DFT results

## W2MoSi3Ge3 in C2
LDA results
formation energy referenced to the C222 phases of W₂MoSi₆ and W₂MoGe₆: 29.45 meV per atom